Formula	Functional	Remark	lg(k′/s⁻¹) at 200 °C and 100 Pa coreactant partial pressure, pseudo-first-order	lg(k′/s⁻¹) at 300 °C and 100 Pa coreactant partial pressure, pseudo-first-order	lg(k′/s⁻¹) at 400 °C and 100 Pa coreactant partial pressure, pseudo-first-order
gas-phase reaction RuBr3 + NH3 → RuBr2(NH2) + HBr	transition-state theory on ωB97M(2)//PBE0-D3(BJ)	not checked against measurements; the products need a change of spin; the barrier from the reactants' complex may be much higher	-3.3	-2.2	-1.3